DFT results

| compound | symmetry | case | functional | remark | result |
|---|---|---|---|---|---|
| InF3 in its bulk form | R-3c | etch reaction InF3(s) + 2 Hdmae(g) → InF(dmae)2(g) + 2 HF(g) (dmae = 2-dimethylaminoethoxide) | r2SCAN+rVV10 | - | overall ΔE per removed atom 2.28 eV |
| monoclinic hafnia | P21/c | osmium at the hafnium position, net charge -2 e | DFT-r2SCAN | such values missed their lab check | initial-state ΔBE(O 1s) vs. defect-free crystal (single atom at r = 2.0 Å from defect center) -0.12 eV; oxygen 1s initial-state core-level shift (CLS) in binding energy with respect to the pristine crystal, for the one atom with the lower value among 2 inequivalent types 2.1 Å from the center of the defect -0.50 eV; initial-state chemical shift of the oxygen 1s binding energy, referenced to the perfect lattice, for the atom with the higher value of 2 distinct kinds lying 2.1 Å from the centre of the defect -0.02 eV; oxygen 1s initial-state core-level shift (CLS) in binding energy with respect to the pristine crystal, for the one atom with the lower value among 2 inequivalent types 2.2 Å from the center of the defect -0.45 eV; initial-state chemical shift of the oxygen 1s binding energy, referenced to the perfect lattice, for the atom with the higher value of 2 distinct kinds lying 2.2 Å from the centre of the defect -0.19 eV; initial-state ΔBE(O 1s) vs. defect-free crystal (single atom at r = 2.3 Å from defect center) -0.62 eV |
| clean molybdenum (110) surface | - | ordered monolayer of the alcohol C8H18O (R-OH → RO* + ½ H2, R = octyl), Γ = 4.09 molecules nm⁻², 2/cell | optB88-vdW on rev-vdW-DF2 geometries | not checked against measurements; noisy by about 0.05 eV | work function Φ of the uncoated substrate 4.85 eV |
| the aqueous cleavage of the Sn-N bond of Sn(OH)3-NHSn(OH)3 (a cluster model of the oxidised surface of a nitride of Sn) by HCl | - | 3 further explicit waters, etchant at 1 mol/L, its parts already together, a path on which the metal first binds the new group | ωB97M-V/C-PCM//B3LYP-D4 | this method missed its lab check; includes the metal's uptake of water; the metal may hold too few waters; forms with a further bridge, which can be much lower, were left out | ΔG(separated reactants → intermediate) at 25 °C, with the bond still intact and a new ligand other than water on the metal -159.5 kJ/mol; G_rel of the product complex (25 °C, reference: infinitely separated reactants) -176.2 kJ/mol |
| amorphous Ga-Zn oxide (Ga:Zn = 5:1) | - | O atom (bonded to 2 Ga and 1 Zn at 1.85 to 2.00 Å) (the higher in coupling of 2 such), defect-free, quenched sample 7 | LAK on r2SCAN geometries | such values missed their lab check; a learned potential made the glass | ¹⁷O NMR quadrupolar coupling parameter C_Q 5.15 MHz |
| non-crystalline Ga-Zn oxide of metal composition Ga:Zn = 1:1 | - | Ga atom (bonded to 4 O; 2.91 Å from the defect) at an O vacancy holding two H (charge 0; as two H on metals; the missing O was bonded to 2 Ga and 1 Zn; nearest metals Ga at 1.8 Å, Ga at 1.9 Å, Zn at 2.4 Å, Zn at 2.6 Å and Ga at 3.4 Å) | HSE06 on r2SCAN geometries | such values missed their lab check; a learned potential made the glass; includes a lasting rearrangement of the glass | ⁷¹Ga quadrupolar coupling constant C_Q -16.9 MHz |
| antimonselite (antimony triselenide) | - | carbon at the antimony position, Wyckoff position 4c, coordinated by 5 Se at an average distance of 2.84 Å | DFT-HSE06 | not checked against measurements | E_CBM - E(−1/0) 0.14 eV |
| α-quartz silica | - | tin at the silicon position paired with boron at the silicon position, minimum-energy configuration at every charge state | DFT-r2SCAN | not checked against measurements | min eig(Pij), elastic dipole tensor, q = -1, EF − E_VBM = 0 (positive for expansion) -4.3 eV; intermediate principal value of the elastic dipole tensor (positive = expansive) for charge state -1, Fermi level at the VBM -0.5 eV; highest elastic dipole principal value for the defect with charge -1, Fermi level at the top of the valence band (expansion positive) 4.4 eV |
| TaSi2 (tantalum disilicide) | P6222 | bound S–vacancy pair, with the vacancy on the Ta site,, 5 Si and 1 Ta around the S atom, energy to form the vacancy counted, S2 gas as the S source, removed Ta placed in a pure Ta reservoir | r2SCAN+rVV10 on rescaled r2SCAN geometries | not checked against measurements | solution energy without ZPE correction 4.02 eV; solution energy E_sol with r²SCAN ZPE 4.05 eV |
| wurtzite aluminum nitride | P63mc | interstitial titanium atom, q = +2, spin state 2S = 2 | HSE06 (partly with r2SCAN force constants) + T-matrix | not checked against measurements; the defect's scattering is probably a little low; a charged defect's resonance can depend on the cell's size; leaves out scattering by the defect's spin or reorientation | lowest resonance frequency in phonon scattering from the phase shifts, including broad resonances 4.5 THz |
| GaAs | F-43m | Se on As's site at the As core of the 30° Shockley partial, Burgers vector 1/6⟨112⟩, line along ⟨110⟩, glide plane (111), core structure: glide set, with its core atoms paired along the line, one defect per 16.0 Å of line | DFT-r2SCAN | - | dNN(Se) at the dislocation core, q = -1 2.43 Å; net atomic charge of Se at the dislocation core from Löwdin population analysis, charge state -1 -0.11 e; distance of the lowest-energy site from the dislocation core centre, charge state -1 1.0 Å; ΔV/V (Voronoi) of its most favorable site in the clean core (q = -1) 5.3 % |
| hydroxylated m-ZrO2(001), bridging OH 7.5 nm⁻² | - | etch step *Zr + *OH + HF(g) + NH3(g) → *Zr-F + H2O(g) + NH3(g) (HF turning OH into H2O, with NH3 as the proton's relay), 1.07 nm² supercell | rev-vdW-DF2//r2SCAN+rVV10 | not checked against measurements; a better way to the gas may need less; the product is barely a minimum | E_des (both gaseous products together) 1.72 eV |
| Cu (copper) | Fm-3m | ordered alloy formed by replacing 1 out of every 16 Cu atoms with Ir, neutral Cu15Ir cell of space group Im-3m, uniaxial tension along [110], other stress components relaxed | DFT-r2SCAN | - | lateral strain in the [001] direction at 8.8% elongation -8.8 %; lateral strain in the [001] direction at 10% elongation -10.6 % |
| reaction Ir(MeCp)(chd)* → Ir(MeCp)* + chd* on Ir(211) precovered with 1.6 (MeCp) per nm² | - | 1.82 nm² cell, chd: 1,3-cyclohexadiene | harmonic transition-state theory on r2SCAN+rVV10//rev-vdW-DF2 | the same calculation in rev-vdW-DF2 missed its lab check on clean surfaces' barriers; an adsorbate's ring lies on the surface, and has nearly left its metal; may be too fast, as any rise to the separated fragments isn't counted | log10(kf/s⁻¹) at 200 °C 0.1; log10(kf/s⁻¹) at 300 °C 2.5; log10(kf/s⁻¹) at 400 °C 4.2 |
| amorphous InGaZnO_x (In/Ga/Zn molar ratio 3/1/1) | - | O atom (of a hydroxyl; neighbours In at 2.20 Å (which has 5 O), In at 2.22 Å (5 O), In at 2.40 Å (6 O); H at 1.003 Å; 1.0 Å from the defect) at interstitial H (charge +1; as a hydroxyl; nearest metals In at 2.6 Å, Ga at 2.7 Å, In at 2.7 Å, In at 2.8 Å and In at 2.8 Å), broadening width 1 eV, energies corrected to reproduce the experimental peak in ZnO | r2SCAN with half a core hole | not checked against measurements; a learned potential made the glass | peak absorption cross section at the oxygen K edge (1st peak out of 4) 0.73 Mb; σ_peak (O K-edge, 2nd of 4 peaks) 0.64 Mb; maximum cross-section of the 3rd of 4 peaks in the O K-edge absorption spectrum 1.69 Mb; O K-edge NEXAFS peak height (absolute cross section, 4th of 4 peaks) 0.44 Mb |
| aqueous conversion of [Bi(NH3)3(H2O)5]³⁺ (distorted dodecahedral, singlet) to [Bi(NH3)3(H2O)3]³⁺ (octahedral, singlet) | - | H₂O(l) used to balance the equation | LC-ωPBE-D3(BJ)/SMD//B3LYP-D4 with no outer waters | not checked against measurements | standard-state Gibbs free energy change (25 °C) -14.2 kJ/mol |
| Sb in place of one Ru atom 2.1 Å below the Al/Ru-terminated RuAl(110) surface | - | - | RPBE on rescaled rev-vdW-DF2 geometries | the same calculation in rev-vdW-DF2 missed its lab check on pure metals | substitution energy of Sb for Ru (Sb referenced to gas-phase SbH3 minus 3/2 H2, Ru to solid Ru) 0.19 eV; energy of the impurity at this site relative to the same kind of site 4.2 Å deep (negative means more stable here) -0.56 eV |
| Nb adatom on free-standing h-BN monolayer with one 90°-rotated bond (Stone-Wales defect) | - | saddle-point geometry for through-sheet diffusion | r2SCAN+rVV10 | the atom heals the defect | height above the mid-plane of the sheet 1.93 Å; QB(Nb) 0.49 e; Hirshfeld magnetic moment of Nb 2.67 μ_B; M_tot 3 μ_B; nearest-neighbor Nb–N distance 2.26 Å; nearest-neighbor Nb–B distance 2.31 Å |
| B–Sc pair replacing two host Ga atoms at the 180° domain wall lying in the (21-30) plane of wurtzite (P6_3mc) GaN | - | kinked IDB*, kink spacing 2½ cells, migrating by kink motion, charge state 0, defect at fractional coordinates (0.333, 0.667, 0) and (-0.667, -0.333, 0) of the nonpolar parent cell, one defect per 87 Å² of wall | PBEsol on r2SCAN+rVV10 geometries | not checked against measurements | overall activation energy for the domain wall to cross the defect, easier direction 1.416 eV; overall energy barrier for the domain wall to pass the defect, harder direction 1.416 eV; domain-wall propagation barrier in the absence of the defect, at equal wall area 1.095 eV |
| non-crystalline In-Zn oxide of metal composition In:Zn = 1:2 | - | O atom (neighbours Zn at 1.99 Å (which has 5 O), Zn at 2.05 Å (4 O), In at 2.06 Å (4 O), Zn at 2.07 Å (5 O); 2.98 Å from the defect) at an O vacancy holding one H (charge +1; as H on metal; the missing O was bonded to 2 In and 2 Zn; nearest metals Zn at 1.9 Å, In at 2.3 Å, Zn at 2.6 Å, In at 2.7 Å and Zn at 3.1 Å) | HSE06 on r2SCAN geometries | such values missed their lab check; a learned potential made the glass | ¹⁷O NMR quadrupolar coupling parameter C_Q -3.79 MHz; EFG tensor asymmetry 0.42 |
| amorphous InGaZnO4 | - | O atom (bonded to 2 Ga and 1 Zn; 3.53 Å from the defect) at an O vacancy (charge +2; the missing O was bonded to 1 In and 2 Zn; nearest metals Zn at 2.0 Å, In at 2.2 Å, Zn at 2.4 Å, Ga at 2.7 Å and Ga at 2.7 Å) | HSE06 on r2SCAN geometries | such values missed their lab check; a learned potential made the glass | ¹⁷O NMR quadrupolar coupling parameter C_Q 6.66 MHz |
| O vacancy near the interface of HfO2 on SiO2 on Si(001) | - | a-SiO2, 0.8 Å from interface 3, the 2nd SiO2/HfO2 interface, 2 Hf + 1 Si nearest neighbours | HISS | one site in one model; one charge is only metastable; the defect moves or rebonds away from this site; not converged with the cell's size; the same calculation in HSE06 missed its lab check | E(+1/0) − EV, with EV of Si -0.55 eV |
| amorphous Ga2O3 | - | Ga atom (bonded to 5 O; 3.58 Å from the defect) at interstitial H (charge -1; as H on metal; nearest metals Ga at 1.5 Å, Ga at 2.6 Å, Ga at 3.4 Å, Ga at 3.4 Å and Ga at 3.5 Å) | HSE06 on r2SCAN geometries | such values missed their lab check; a learned potential made the glass; usually not the lowest form at this charge | ⁷¹Ga quadrupolar coupling constant C_Q -9.5 MHz |
| rutile titanium dioxide | - | platinum at the titanium position, charge -2, atom: Pt with 6 O at 2.02 to 2.05 Å, part of the defect | HSE06 ΔSCF on r2SCAN geometries | such values missed their lab check, which had only other elements; the ground state's spin is unsure; less sure, as charge may have moved towards the hole | Pt 4f core-level binding energy shift relative to substitutional Pt on the Ti site in charge state 0 -2.85 eV |